Simulation summary

amorphous Ga-Zn mixed oxide with a molar Ga-to-Zn ratio of 2:1, Ga atom (with a share of the trapped electrons; neighbours O at 1.88 and 2.14 Å; H at 1.61 Å; nearest metal Zn at 2.46 Å; 1.19 Å from the defect) at an O vacancy with one H 2.2 Å away (charge -1; as H on metal; the missing O was bonded to 2 Ga and 1 Zn; the metals nearest to the vacant site are Ga at 1.2 Å, Zn at 1.9 Å, Ga at 2.4 Å, Ga at 2.7 Å and Zn at 3.1 Å) | LAK on r²SCAN geometries (remark: such values missed their lab check; a learned potential made the glass; metals trap two of the electrons; the sign means little, as η is near 1) | ⁷¹Ga QCC (C_Q) -43.3 MHz | electric-field-gradient (EFG) asymmetry η 0.87
amorphous In-Ga mixed oxide with a molar In-to-Ga ratio of 1:2, Ga atom (bonded to 4 O at 1.79 to 1.91 Å), defect-free, melt-quenched sample 3 | LAK on r²SCAN geometries (remark: such values missed their lab check; a learned potential made the glass) | ⁷¹Ga QCC (C_Q) -18.4 MHz